We ran DFT (PBE) on WTiC2 [R-3m, #166] and found that its density of states within about 0.4 eV of the Fermi level is 0.346 states/eV per atom.